* Ir3Ni7 (C2/m), neutral H interstitial, 30-atom cell, Ir-rich: mBEEF (remark: doubtful: it includes the strain energy of another functional's geometry) E_f 0.4 eV
* monoclinic Ge8S3Se4Te (Pm, no. 6), neutral Ge vacancy defect (site 4 of 8), 32-atom cell, from the pure elements: PET-OMAD-S (machine-learned potential) (remark: doubtful: it includes the strain energy of another functional's geometry) E_f 1.0 eV
* tetragonal intermetallic Ca2IrSn8 (P4/mmm, no. 123), neutral Sn vacancy defect (site 2 of 3), 33-atom cell, from the pure elements: hybrid DFT (HSE06) (remark: doubtful: it includes the strain energy of another functional's geometry) E_f 0.7 eV
* orthorhombic intermetallic MgPd2Au5 (Pbam, no. 55), neutral Pd vacancy defect, 32-atom cell, from the pure elements: hybrid DFT (HSE06) (remark: doubtful: it includes the strain energy of another functional's geometry) E_f 1.5 eV